Simulation summary

HSE predicts that the Ga-vacancy pair (Ga_{Mg}–V_{Mg}) in MgO (charge +1, spin 1, about C2v symmetry, nucleus: Mg with 6 O at 2.01 to 2.23 Å, 2.23 Å from the atom with the most spin, mean of 2 alike) (remark: the isotropic part lacks core polarization) has a principal ²⁵Mg hyperfine value (smallest in size) of 1.97 MHz, a principal ²⁵Mg hyperfine value (middle in size) of 3.24 MHz and a principal ²⁵Mg hyperfine value (largest in size) of 3.24 MHz.